Simulation summary

NaSrGaF₆ (space group P312), neutral point defect V_F, periodic cell with 27 atoms by r2SCAN+D4 → M_tot per cell 1 μ_B, largest on-site spin moment 0.145 μ_B
RbLiZnSe₂ (space group I4̄m2), point defect As_Se, site fraction 1/18 by r2SCAN+D4 → M_tot per cell 1 μ_B, largest on-site spin moment 0.409 μ_B
scandium oxyfluoride (space group Pnma), point defect P_O, site fraction 1/16 by AM05 → M_tot per cell 1 μ_B, largest on-site spin moment 0.644 μ_B
Sr₄GeSeI₂ (space group P2/m), neutral point defect V_I (site 2 of 2), periodic cell with 32 atoms by LDA (remark: doubtful: the moment doesn't fit the electron count, so bands are partly filled on this k-mesh) → M_tot per cell 0.836 μ_B, largest on-site spin moment 0.014 μ_B